Computed values

PET-MAD-S 1.6 (machine-learned potential) run on AgAlS₂ (R3m, No. 160) finished: formation energy from the elements = -0.85 eV/atom
DFT-PBE run on Li2Ga2SiGe3O12 (P1) finished: formation energy from the elements = -1.95 eV/atom
PET-MAD-S 1.6 (machine-learned potential) run on Ga₂Al₅P₂As₅ (R3m, No. 160) finished: formation energy from the elements = -0.59 eV/atom
DFT-r2SCAN run on LaSc₅Al₂O₁₂ (Cm, No. 8) finished: formation energy from the elements = -3.65 eV/atom
DFT-PBEsol run on In₂TeS (Ima2, No. 46) finished: formation energy from the elements = -0.32 eV/atom
MACE-MPA-0 (machine-learned potential) run on Fe₂PtNi (P4mm, No. 99) finished: formation energy from the elements = -0.12 eV/atom
vdW-DF-cx run on TaW₃Se₅Te₃ (Pm, No. 6) (remark: doubtful: it includes the strain energy of another functional's geometry) finished: formation energy from the elements = -0.41 eV/atom
DFT-PBE run on In₂PAs (P3m1, No. 156) (remark: doubtful: it includes the strain energy of another functional's geometry) finished: formation energy from the elements = -0.23 eV/atom
DFT-r2SCAN run on Pr₂CdTiO₆ (Fm3̄m, No. 225) (remark: doubtful: it includes the strain energy of another functional's geometry) finished: formation energy from the elements = -2.79 eV/atom
r²SCAN+rVV10 run on V₂WTa₂C₅ (R3̄m, No. 166) (remark: doubtful: it includes the strain energy of another functional's geometry) finished: formation energy from the elements = -0.44 eV/atom
DFT-PBE run on LaY₂AlO₆ (P3m1, No. 156) finished: formation energy from the elements = -3.06 eV/atom
DFT-PBE run on Na₂Li₂OS (R3̄m, No. 166) finished: formation energy from the elements = -1.11 eV/atom
PET-OMAD-S (machine-learned potential) run on HfWN2 (C2/m) finished: formation energy from the elements = -0.98 eV/atom
DFT-r2SCAN run on Nb₄BCTe₂ (P3̄m1, No. 164) (remark: doubtful: it includes the strain energy of another functional's geometry) finished: formation energy from the elements = -0.47 eV/atom
RPBE+D3 run on Ga₂PAs (Cm, No. 8) (remark: doubtful: it includes the strain energy of another functional's geometry) finished: formation energy from the elements = -0.39 eV/atom
DFT-PBE run on In5GaAs6 (Cm) finished: formation energy from the elements = -0.25 eV/atom